{"compound": "sinoite (disilicon dinitride oxide)", "system": "silicon-site nickel (Ni_Si), lowest formation energy configuration for each q", "method": "HSE", "remark": "the supercell may bias an open shell's anisotropy; not checked against measurements", "lowest eigenvalue of the elastic dipole tensor in charge state -1, with the Fermi level at the VBM (positive for lattice expansion) [eV]": 5.4, "elastic dipole tensor, middle principal component, q = -1, E_F at VBM, positive if the defect expands the lattice [eV]": 8.4, "largest principal elastic dipole component, q = -1, Fermi level referenced to and set at the VBM (positive sign for lattice dilation) [eV]": 11.7}
{"compound": "monoclinic hafnium(IV) oxide", "system": "nitrogen-aluminum pair (N_O–Al_Hf), lowest formation energy configuration for each q", "method": "r²SCAN", "remark": "the supercell may bias an open shell's anisotropy; not checked against measurements", "lowest eigenvalue of the elastic dipole tensor in charge state +3, with the Fermi level at the VBM (positive for lattice expansion) [eV]": -4.2, "elastic dipole tensor, middle principal component, q = +3, E_F at VBM, positive if the defect expands the lattice [eV]": 6.3, "largest principal elastic dipole component, q = +3, Fermi level referenced to and set at the VBM (positive sign for lattice dilation) [eV]": 8.1}
{"compound": "gallium mononitride", "system": "lithium-fluorine pair (Li_Ga–F_N), lowest formation energy configuration for each q", "method": "DD-r2SCAN", "remark": "not checked against measurements", "lowest eigenvalue of the elastic dipole tensor in charge state +1, with the Fermi level at the VBM (positive for lattice expansion) [eV]": 3.0, "elastic dipole tensor, middle principal component, q = +1, E_F at VBM, positive if the defect expands the lattice [eV]": 9.0, "largest principal elastic dipole component, q = +1, Fermi level referenced to and set at the VBM (positive sign for lattice dilation) [eV]": 10.1}
{"compound": "4H-SiC", "space_group": "P63mc", "system": "Te on Si's site next to a vacancy of Si, in the lowest form on its migration path", "method": "DD-r2SCAN", "remark": "a rival form or path lies close; the supercell may bias an open shell's anisotropy; not checked against measurements", "lowest eigenvalue of the elastic dipole tensor in charge state +1, with the Fermi level at the VBM (positive for lattice expansion) [eV]": -17.9, "elastic dipole tensor, middle principal component, q = +1, E_F at VBM, positive if the defect expands the lattice [eV]": 2.3, "largest principal elastic dipole component, q = +1, Fermi level referenced to and set at the VBM (positive sign for lattice dilation) [eV]": 12.7}
{"compound": "beta-trisilicon tetranitride", "system": "silicon-site platinum (Pt_Si), lowest formation energy configuration for each q", "method": "DD-r2SCAN", "remark": "the supercell may bias an open shell's anisotropy; not checked against measurements", "lowest eigenvalue of the elastic dipole tensor in charge state +1, with the Fermi level at the VBM (positive for lattice expansion) [eV]": 0.1, "elastic dipole tensor, middle principal component, q = +1, E_F at VBM, positive if the defect expands the lattice [eV]": 9.9, "largest principal elastic dipole component, q = +1, Fermi level referenced to and set at the VBM (positive sign for lattice dilation) [eV]": 18.9}
{"compound": "beta-gallium sesquioxide", "system": "lithium-carbon pair (Li_i–C_O), lowest formation energy configuration for each q", "method": "r²SCAN", "remark": "not checked against measurements", "lowest eigenvalue of the elastic dipole tensor in charge state -1, with the Fermi level at the VBM (positive for lattice expansion) [eV]": 12.0, "elastic dipole tensor, middle principal component, q = -1, E_F at VBM, positive if the defect expands the lattice [eV]": 13.0, "largest principal elastic dipole component, q = -1, Fermi level referenced to and set at the VBM (positive sign for lattice dilation) [eV]": 22.4}
{"compound": "InGaZnO4", "space_group": "P2/m", "system": "Sn on Ga's site next to Zn on Ga's site, with its cations ordered, in its lowest form at each charge", "method": "DD-r2SCAN", "remark": "not checked against measurements", "lowest eigenvalue of the elastic dipole tensor in charge state 0 (positive for lattice expansion) [eV]": 10.3, "median of the three elastic dipole tensor eigenvalues for the defect with charge 0 (positive when the crystal tends to expand) [eV]": 12.2, "largest principal value of the elastic dipole tensor in charge state 0 (positive for lattice expansion) [eV]": 12.3}
{"compound": "wurtzite AlN", "space_group": "P63mc", "system": "interstitial O, in the lowest form on its migration path", "method": "r²SCAN", "remark": "not checked against measurements", "lowest eigenvalue of the elastic dipole tensor in charge state 0 (positive for lattice expansion) [eV]": 7.2, "median of the three elastic dipole tensor eigenvalues for the defect with charge 0 (positive when the crystal tends to expand) [eV]": 11.7, "largest principal value of the elastic dipole tensor in charge state 0 (positive for lattice expansion) [eV]": 17.2}